a-InGaZnO4 at a low density of 5.24 g/cm³, Ga atom (neighbours O at 1.80, 1.84, 1.86 and 1.88 Å; nearest metal Zn at 3.15 Å; 2.41 Å from the defect) at interstitial H (charge +1; as a hydroxyl; nearest metals Ga at 2.4 Å, In at 2.6 Å, Zn at 3.2 Å, Zn at 3.4 Å and Ga at 3.8 Å) by LAK ΔSCF on r²SCAN geometries (remark: not checked against measurements; a learned potential made the glass; the structure isn't a minimum in HSE06; without the cell's charged background, about 0.2 eV higher per unit of positive charge) -> XPS chemical shift ΔEb of the Ga 2p level relative to its mean in the defect-free film 0.34 eV